Al(CH3)Br* dissociation to Al(CH3)* + Br* at the (111) surface of molybdenum was studied in harmonic transition-state theory on r²SCAN+rVV10//rev-vdW-DF2 (remark: the same calculation in rev-vdW-DF2 missed its lab check on barriers), where its log₁₀ of the forward rate constant kf (s⁻¹) at 200 °C equals 10.7, its log₁₀ of the forward rate constant kf (s⁻¹) at 300 °C equals 11.0, its log₁₀ of the forward rate constant kf (s⁻¹) at 400 °C equals 11.2 and its log10 of the reverse reaction rate per site in s⁻¹ at unit coverages and 300 °C equals 6.7. Within ωB97M-V//r²SCAN+rVV10, the etch step (*O)3Si(OH) + HF(g) + NH3(g) → (*O)3SiF + H2O(g) + NH3(g) (HF replacing OH, with NH3 as the proton's relay) on OH-terminated a-SiO2, 4.1 OH/nm² (reactant-state bonds at one Si centre: r(Si–O) = 1.60/1.63/1.64/1.64 Å, cell area = 1.45 nm²) (remark: r2SCAN+rVV10 missed its lab check on barriers; a higher saddle may lie on the way; one patch of a glass that a learned potential made; one site of one small amorphous model; the surface is metastable, as it has a lower form) is found to have an activation energy Ea, referenced to the adsorbed state of 0.87 eV, an ETS relative to the separated reactants of -0.75 eV, a reverse barrier height referenced to an intermediate of 0.37 eV and a largest cumulative energy rise from any state to a later one on the reaction and desorption pathway of 1.38 eV. Within RPBE//rev-vdW-DF2, cyclo[CH(CH2CH3)CH2CH2CH2CH2] adsorbed on Co(0001) (remark: the same calculation in rev-vdW-DF2 missed its lab check) is found to have an adsorption energy E_ads (negative = bound) of 0.44 eV and a formation energy referenced to gas-phase CH4 and H2 of 6.11 eV. one Ru atom on a substrate-free GaSe single layer with an isolated Se vacancy in the uppermost Se plane was studied in rev-vdW-DF2 on r²SCAN+rVV10 geometries (remark: not checked against measurements; a trap on the path costs more to leave; from below, a trap on the path costs more to leave; the highest hop lies on one face, not in the crossing; assumes that the spin changes freely; leaving the opening costs more), where its top-to-bottom penetration barrier (Eb) from the as-landed adsorbed state equals 2.74 eV and its through-layer migration barrier for an atom landing on the lower face, relative to its landing site equals 0.07 eV. Within r²SCAN+rVV10, the reaction As (adatom) + Si (top layer) → As (top layer) + Si (adatom) (an adatom's exchange into the top layer) on clean strained-Si (001) surface (2×1, −1.5% in-plane strain) (surface cell area 2.29 nm²) (remark: not checked against measurements) is found to have an energy barrier of 1.10 eV and a reverse activation energy of 1.04 eV. Within B2GP-PLYP-D3(BJ)//ωB97X-D3(BJ), the gas-phase dissociative ionization e⁻ + W(NO) → W + NO⁺ + 2 e⁻ (remark: not checked against measurements; a ground state's spin is unsure) is found to have a thermodynamic threshold energy at 0 K of 12.24 eV. Within BEEF-vdW on rescaled rev-vdW-DF2 geometries, Zn in place of one Si atom 4.5 Å below the Si-terminated hexagonal MoSi2(10-11) surface (remark: the same calculation in rev-vdW-DF2 missed its lab check on pure metals) is found to have an energy to replace one silicon atom with zinc using the elemental solids as reservoirs of 0.99 eV. gaseous MgBr2 (name: magnesium dibromide) was studied in binary-encounter-Bethe (BEB) theory on Hartree-Fock orbitals with an ωB97M-V threshold (remark: not checked against measurements), where its peak electron-impact TICS equals 10.9 Å² and its electron energy at which the ionization cross section peaks equals 57 eV. the breaking of the silicon–hydrogen bond of Si(OSiH3)3-H, a cluster mimicking the native oxide of silicon, by H3PO4 in water (microsolvated by 3 extra waters, 1 mol/L etchant, associative route) was studied in ωB97M-V/SMD//B3LYP-D4 (remark: this method missed its lab check), where its gas-phase electronic energy component of the Gibbs free energy of activation at 25 °C equals -43.4 kJ/mol, its continuum solvation correction ΔΔG_solv to the free-energy barrier at 25 °C equals 87.3 kJ/mol, its ΔZPE‡ at 25 °C equals 1.3 kJ/mol, its finite-temperature enthalpy correction to the Gibbs free energy barrier (without ZPVE) at 25 °C equals -6.5 kJ/mol and its contribution of the entropy of activation to ΔG‡ at 25 °C (−TΔS‡) equals 74.7 kJ/mol. Within PBEsol + a Boltzmann size-effect model, elemental tantalum (Im-3m) (single-crystalline, specularity parameter p = 0, average over crystal orientations) is found to have a ρ_film (5 nm, 295 K) of 16.1 μΩ cm, a ρ_film (10 nm, 295 K) of 14.0 μΩ cm, a ρ_film (20 nm, 295 K) of 13.0 μΩ cm and a ρ_film (50 nm, 295 K) of 12.5 μΩ cm. zinc blende AlN with Mg on 12.5% of the cation sites and Zr on 12.5% of the cation sites (stress-free, one quasi-random Al36Mg6Zr6N48 cell) was studied in r²SCAN+rVV10 (remark: not checked against measurements), where its a lattice parameter equals 4.483 Å. Within RPBE//r²SCAN+rVV10, the etch step (*N)3Si(NH2) + HF(g) + H2O(g) → (*N)2SiF(NH2) + *NH + H2O(g) (HF breaking the Si-N back bond, with H2O as the proton's relay) on non-crystalline Si3N4 with surface concentrations [NH2] = 4.3 nm⁻² and [NH] = 4.3 nm⁻² (four-coordinate Si site, Si-N = 1.73/1.73/1.79/1.79 Å in the initial state, 1.79 Å bond dissociates, 1.16 nm² periodic cell) (remark: r2SCAN+rVV10 missed its lab check on barriers; a higher saddle may lie on the way; a lower path may exist; its edge-sharing tetrahedra may be unusually reactive; one patch of a glass that a learned potential made; one site of one small amorphous model; the surface is metastable, as it has a lower form) is found to have a forward barrier from the adsorbed state of 1.38 eV, an ETS (relative to separated reactants) of 0.36 eV and a backward activation energy Ea,b (adsorbed products as reference) of 0.36 eV. Within HISS, an O-vacancy center plus extra F in the near-interface region of the Al2O3/Si(001) structure (0.2 Å into the amorphous Al2O3 from interface 1, the upper (001) face of Si against Al2O3) (remark: one site in one model; the same calculation in HSE06 missed its lab check) is found to have a (+1/-1) charge transition level above the Si VBM of 0.97 eV. CH3CCH adsorbed on the silicon-terminated (021) face of the C49 polymorph of TiSi2 (a axis shortest, b axis longest) was studied in r²SCAN+rVV10//rev-vdW-DF2 (remark: the same calculation in rev-vdW-DF2 missed its lab check), where its adsorption energy E_ads (negative = bound) equals -2.43 eV and its formation energy referenced to gas-phase CH4 and H2 equals 2.88 eV. Within scalar-relativistic r²SCAN, a free pair of neutral selenium and strontium atoms (spin-polarized (unrestricted), lowest state found) is found to have a number of spin-up minus spin-down electrons with the atoms 0.8 Å apart of 2, a number of spin-up minus spin-down electrons with the atoms 0.9 Å apart of 2, a number of spin-up minus spin-down electrons with the atoms 1 Å apart of 2, a number of spin-up minus spin-down electrons with the atoms 1.1 Å apart of 2, a number of spin-up minus spin-down electrons with the atoms 1.2 Å apart of 2 and a number of spin-up minus spin-down electrons with the atoms 1.3 Å apart of 2. polar orthorhombic HfO2 (space group Pca2₁) (coherently strained (111) film, 0% biaxial, single ferroelectric domain, 1-axis long, 3-axis parallel to the fluorite-referenced polarization) was studied in LDA (remark: not checked against measurements), where its d33,eff of a clamped film along the film normal equals -1.45 pm/V. Within harmonic transition-state theory on rev-vdW-DF2, the elementary step CH2CCCHCHCHCO* + * → CH2CCCHCHCH* + CO* on Rh(211) (remark: this method missed its lab check on barriers) is found to have a log₁₀ of the forward rate constant kf (s⁻¹) at 200 °C of 8.4, a log₁₀ of the forward rate constant kf (s⁻¹) at 300 °C of 9.3, a log₁₀ of the forward rate constant kf (s⁻¹) at 400 °C of 10.0 and a log10 of the reverse reaction rate per site in s⁻¹ at unit coverages and 300 °C of 1.3. Within HSE06, an O atom (bonded to 3 Al at 1.79 to 2.09 Å and 1 Zn at 2.10 Å; 0.7 Å into the amorphous Al2O3 from the interface) in a stack of amorphous Al2O3 on ZnO(11-20) (remark: one small model of the interface) is found to have a ground-state IAO charge of O of -0.96 e. Within ωB97M-V//ωB97X-D3(BJ), the gas-phase dissociation GeMe(NH2)2⁺ → GeMe(NH2) + NH2⁺ (remark: not checked against measurements) is found to have a dissociation energy at 0 K of 7.08 eV. Within PBEsol on rescaled r²SCAN geometries, H_i in gold (Fm-3m) (H at its most stable position, relative to H2 gas) is found to have an E_sol (no ZPE) of 0.71 eV and a solution energy E_sol with r²SCAN ZPE of 0.71 eV. Within detailed balance with unit sticking on r²SCAN+rVV10//rev-vdW-DF2, Ni(111) slab with adsorbed atomic Zn (remark: the same calculation in rev-vdW-DF2 missed its lab check on binding energies) is found to have a common logarithm of the desorption rate coefficient k_des in s⁻¹ at 200 °C of -5.2, a common logarithm of the desorption rate coefficient k_des in s⁻¹ at 300 °C of -1.9 and a common logarithm of the desorption rate coefficient k_des in s⁻¹ at 400 °C of 0.4. Within r²SCAN, Co on Al's site in RhAl (Pm-3m) is found to have a point-defect relaxation volume from a 216-site supercell calculation of -0.3 Å3, a distance from the point-defect atom to the closest rhodium atom of 2.60 Å, a Q_Bader(Co), defect atom of 0.43 e and a local magnetic moment of the Co defect atom, positive when parallel to the cell's total moment of 2.08 μB. w-Al0.67Sc0.33N:(Zn,O) with Zn substituting 2.08% of cations and O substituting 2.08% of anions (fully relaxed, single Al31Sc16ZnN47O SQS) was studied in r²SCAN+rVV10, where its mean Z* of N normal to the c axis equals -2.75 e, its average Born effective charge of N, ∥ c equals -2.94 e, its mean Z* of O normal to the c axis equals -2.34 e and its average Born effective charge of O, ∥ c equals -2.53 e. Within PBEsol ΔSCF on r²SCAN+rVV10 geometries, a C atom (bonded to 2 H and 2 C) of intact adsorbed Si(nPr)Cl3 on Ru(0001), with a quarter layer of O in hcp hollows (2×2) (coverage 0.99 per nm²) (remark: not checked against measurements; at best metastable, as a reacted form is lower) is found to have a core-level C 1s binding-energy shift (relative to C bonded to 2 H and 2 C in gaseous Si(nPr)Cl3, after adding the adsorbate-free surface's work function) of -0.89 eV.